Computed values

bixbyite indium(III) oxide (Ia$\bar{3}$, no. 206), (Vac$_{\mathrm{In}}$ + F$_{\mathrm{O}}$) complex, In site with 6 O ligands, mean bond length 2.19 Å, net spin moment 1 μB when the charge is -1 and 0 μB when it is -2 by DFT (r2SCAN) (remark: one charge is never the lowest (negative U)) → generalized coordinate change ΔQ, charge states -1/-2 2.58 amu^½ Å, peak atomic displacement for the -1/-2 charge-state pair 0.14 Å
surface reaction MoOBr_ads → MoBr_ads + O_ads on tetragonal MoSi$_{2}$(110) terminated by both Mo and Si atoms by r²SCAN+rVV10//rev-vdW-DF2 (remark: this method puts whole depositions too far uphill) → reaction energy relative to isolated adsorbed species, without coadsorbate interactions 0.83 eV
clean NiAl(110) surface, ordered monolayer of the thiol C6H6S (R-SH → RS* + ½ H2, R = phenyl) by optB88-vdW on rev-vdW-DF2 geometries (remark: not checked against measurements; a small difference, which magnifies errors) → ΔE$_{rxn}$ per additional molecule for a coverage change from 3.46 to 4.33 nm⁻² (exothermic if negative) -1.4 eV
O-covered Mo(110) (0.50 ML, threefold sites, 2×1), Si atom (in C8H21N2Si; bonded to H and 2 N, and to O of the surface) of reacted SiH2(NHtBu)2 (split into C8H21N2Si (on O) and H (on Mo)), surface coverage 0.55 nm⁻² by PBEsol ΔSCF on r²SCAN+rVV10 geometries (remark: not checked against measurements; other products may be lower) → core-level Si 2p3/2 binding-energy shift (relative to Si bonded to 2 H and 2 N in gaseous SiH2(NHtBu)2, after adding the adsorbate-free surface's work function) 0.58 eV
amorphous In-Ga-Zn oxide (In:Ga:Zn = 5:1:6), O atom (neighbours Zn at 1.96 Å (which has 5 O), In at 2.09 Å (5 O), In at 2.14 Å (5 O), In at 2.40 Å (6 O)), defect-free, quenched sample 7, rearranged to a lower form, 1 eV broadening, energy scale calibrated to ZnO's measured peak by r²SCAN with a full core hole (remark: such values missed their lab check; a learned potential made the glass) → O K-edge XANES peak energy (peak 5 of 5) 546.9 eV
Co(0001) (clean surface), C atom (bonded to O and Ru, and to 3 Co of the surface; one of 2 alike) of intact adsorbed tricarbonyl(1,3-cyclohexadiene)ruthenium, surface coverage 1.19 nm⁻² by PBEsol ΔSCF on r²SCAN+rVV10 geometries (remark: its lab check passed, but had no case like this) → C 1s BE (vs. E$_{F}$, one-point calibration to experiment) 285.45 eV
polar o-Hf$_{0.75}$Zr$_{0.25}$O$_{2}$ with 3.12% of the cations replaced by Si, no applied stress, one quasirandom Hf$_{23}$Zr$_{8}$SiO$_{64}$ supercell, single-domain homogeneous reversal by way of the T phase (P4_2/nmc) by HSE06 on r²SCAN+rVV10 geometries (remark: the tetragonal structure is distorted) → theoretical E$_{gap}$ (at the transition state) 5.75 eV
Li-In codoped zincblende ZnO with 25% and 25% of the cations replaced, respectively, relaxed lattice parameters and positions (zero stress), one Zn$_{24}$Li$_{12}$In$_{12}$O$_{48}$ SQS, no configurational averaging by r²SCAN+rVV10 → effective coordination number of O 3.9, average length of bonds to O 1.995 Å
a-HfO$_{2}$ carrying 6.7 OH nm⁻², 6.7 nm⁻² of which were then replaced by Cl, recoil ejection of HfCl from the surface, centre-of-mass kick of 15.26 eV on HfCl along the outward normal, anchored by 2 Hf-O and 3 Hf-Cl bonds, Hf lying 2.37 Å under the highest atom, 1.19 nm² cell, 0 K, one trajectory by r²SCAN molecular dynamics (remark: a learned potential made the glass) → potential energy change at 158.71 fs 10.57 eV, potential energy change at 197.01 fs 10.37 eV, potential energy change at 240.72 fs 11.07 eV
Hf$_{2}$Si$_{2}$O$_{5}$N$_{2}$ in the amorphous state, reaction Hf-O + NH3 → Hf-NH2 + H-O of one molecule with one Hf-O bond, single 2.02 Å bond picked for low TS energy, attacked Hf 6-fold coordinated by O, leaving O 2-fold coordinated by Hf, bond angle at that O 104° by rev-vdW-DF2 on r²SCAN+rVV10 geometries (remark: not checked against measurements; a learned potential made the glass; other bonds change too; the search is unsure in glasses with a metal; includes a lasting rearrangement of the glass) → energy of the pre-reaction complex relative to the gas-phase molecule and the bare glass -0.25 eV
GaP (F-43m) with Sn on 6.25% of the Ga sites (1.5×10²¹ cm⁻³), periodic array of neutral dopants, at the undoped r2SCAN lattice, no spin-orbit coupling by LAK on r²SCAN geometries (remark: not checked against measurements; the sampled k-points may miss some valleys) → Fermi energy measured from the bottom of the conduction band 0.282 eV
zinc-blende SiGe (F-43m), Hg on Si's site, an ordered alloy, charge -1, spin 1/2, about Cs symmetry, nucleus: Ge with 4 Si at 2.40 to 2.41 Å, 3.82 Å from the atom with the most spin, mean of 2 alike by hybrid DFT (HSE06) (remark: sensitive to the k-mesh) → integrated spin magnetization in the atom's Voronoi volume 0.033 electrons, s-projected spin magnetization within the atom's PAW sphere 0.003 electrons, p contribution to the site's PAW-sphere spin magnetisation 0.019 electrons, atomic d spin population ρ$_{d}$ (PAW sphere) 0.001 electrons
O replacing N at the Σ5 [001] tilt boundary with symmetric (210) boundary planes in NaCl-structure TiN, 1 solute atom per 0.80 nm² by RPBE (remark: not checked against measurements) → Rice-Wang change in work of separation per solute atom, solute at its most stable site on either fracture surface (negative if embrittling) -0.39 eV
N$_{2}$O on CH$_{2}$CHCH$_{2}$/Ru(0001) at a precoverage of 2.9 CH$_{2}$CHCH$_{2}$/nm², in-plane cell area 1.02 nm² by optB88-vdW//rev-vdW-DF2 (remark: the same calculation in rev-vdW-DF2 missed its lab check on clean surfaces) → ΔE$_{ads}$ (negative for stable adsorption) -1.52 eV
O vacancy with added Cl near the amorphous La$_{2}$O$_{3}$/amorphous SiO$_{2}$ interface, 0.5 Å from interface 1 on the amorphous La$_{2}$O$_{3}$ side by TASK (remark: one site in one model; shallow levels aren't counted; includes a wider rearrangement of the stack; its depth differs with its charge) → equilibrium trap charge state with E$_{F}$ at E$_{v}$ of a-La$_{2}$O$_{3}$ 1 e, equilibrium charge state at E$_{F}$ = E$_{C}$ in a-La$_{2}$O$_{3}$ -1 e
reaction Ni(iPr-amd)2* → Ni(iPr-amd)* + iPr-amd* on Ni/Si-terminated NiSi(111) precovered with 1.3 N(CH3)2 per nm², 1.54 nm² cell, iPr-amd: N,N'-diisopropylacetamidinate by RPBE//rev-vdW-DF2 (remark: the surface itself rearranges; the layer rearranges into a higher form than its reference, and a lower one may exist; DFT didn't follow the whole path) → E$_{a}$,app (from the gas-phase reactant) 1.86 eV
amorphous Ga2O3, O atom (bonded to 4 Ga; 3.76 Å from the defect) at interstitial H (charge +1; as a hydroxyl; nearest metals Ga at 2.4 Å, Ga at 2.4 Å, Ga at 2.6 Å, Ga at 2.7 Å and Ga at 3.4 Å) by DFT (r2SCAN) (remark: such values missed their lab check; a learned potential made the glass; the sign means little, as η is near 1) → ¹⁷O C_Q -2.58 MHz, EFG asymmetry parameter η 0.98
gallium(III) phosphide, Hg$_{\mathrm{Ga}}$, net charge 0, electron spin 1/2, roughly Cs local symmetry by r²SCAN on HSE06 geometries (remark: probably depends on the cell's size; sensitive to the k-mesh) → summed spin population Σρ(Ga) 0.08 electrons, summed spin population Σρ(Hg) 0.04 electrons, summed spin population Σρ(P) 0.88 electrons
TiTaN$_{2}$ (I4$_{1}$/amd, no. 141), In$_{\mathrm{N}}$, alloy with an ordered atomic arrangement by optB86b-vdW on r²SCAN geometries (remark: not checked against measurements) → dissolution energy of In with bulk In and N$_{2}$ as reference states 10.80 eV
HfZrO4 (Pc), N on O's site next to Y on Hf's site, polar orthorhombic phase, Hf and Zr in alternate (001) planes, charge +3, spin 1/2, on the O site with 2 Hf and 1 Zr at a mean 2.11 Å, about C1 symmetry, nucleus: O with 1 N at 1.33 Å, 2 Zr at 2.24 to 2.27 Å and 1 Hf at 2.70 Å, 1.33 Å from the atom with the most spin by r²SCAN on HSE06 geometries → e²qQ/h for ¹⁷O -11.5 MHz, integrated spin magnetization in the atom's Voronoi volume 0.206 electrons
rhombohedral LAO (R$\bar{3}$c, no. 167), Ag$_{\mathrm{Al}}$ by hybrid DFT (HSE06) → most positive stable charge 2 e, minimum stable charge state -2 e
pristine monoclinic WO$_{3}$(001), etch step ClF3(g) → ClF (on 1 O) + 2 F (each on 1 W) (ClF3 breaking its Cl-F bond), surface area of 1.08 nm² per cell by rev-vdW-DF2//r²SCAN+rVV10 (remark: not checked against measurements) → E(product) − E(separated reactants) -1.49 eV
bare α-quartz SiO$_{2}$(0001) with a siloxane-bridged termination, one impact of a neutral 25 eV Ne atom, incident along the normal, aimed at a point 0.1 Å from the highest Si atom, on a line that passes 1.57 Å from O at the top and 1.51 Å from O 0.1 Å below the top, slab at 0 K, depths below the host's highest atom, negative above it by r²SCAN molecular dynamics (remark: one trajectory, not a mean) → kinetic energy of the projectile at t = 36.2 fs 5.75 eV, kinetic energy of the projectile at t = 44.9 fs 5.89 eV
the reaction 5 Ti(CH3)2Cp2(g) + 6 Si2Cl6(g) + 20 H2(g) → Ti5Si3(s) + 9 SiCl4(g) + 30 C2H4(g) by r²SCAN+rVV10//rev-vdW-DF2 (remark: this method missed its lab check, putting depositions too far uphill) → ΔE$_{elec}$ of reaction 7.19 eV, Gibbs free energy change at 200 °C for gaseous reactants and products each at 1 bar 0.47 eV, Gibbs free energy change at 300 °C for gaseous reactants and products each at 1 bar -1.36 eV, Gibbs free energy change at 400 °C for gaseous reactants and products each at 1 bar -3.07 eV